First-principles data

r2SCAN gives the (30-2) surface of monoclinic Hf2Zr6C5O4 (C2/m, no. 12) a surface energy of 1.47 J/m².
r2SCAN gives the (110) surface of TaMnAl (Cmcm) a surface energy of 2.36 J/m².
r2SCAN gives the (0001) surface of MnNi2Al3 (P-3m1) a surface energy of 1.69 J/m².
PBEsol predicts that the (001) surface of orthorhombic MgPt3In5Te (Fmm2, no. 42) has a surface energy of 0.85 J/m².
r2SCAN predicts that the (10-12) surface of hexagonal Mg2CoNi3 (P63/mmc, no. 194) has a surface energy of 1.75 J/m².
r2SCAN predicts that the (10-14) surface of rhombohedral CoNi2 (R-3m, no. 166) has a surface energy of 2.32 J/m².
r2SCAN+rVV10 predicts that the (100) surface of CuHgBeAlTe4 (I-4) has a surface energy of 0.65 J/m².
PBEsol predicts that the (021) surface of orthorhombic Ti4CuAu3 (Pmm2, no. 25) has a surface energy of 1.79 J/m².
r2SCAN gives the (010) surface of orthorhombic In18MoN20 (Pmn21, no. 31) a surface energy of 1.23 J/m².
optB88-vdW gives the (001) surface of tetragonal Ta4S (P4/nmm, no. 129) a surface energy of 0.31 J/m².
r2SCAN gives the (0001) surface of rhombohedral CsLaTe2 (R-3m, no. 166) (remark: may be polar) a surface energy of 0.80 J/m².
r2SCAN gives the (110) surface of cubic MgPd2Pb (Fm-3m, no. 225) a surface energy of 0.80 J/m².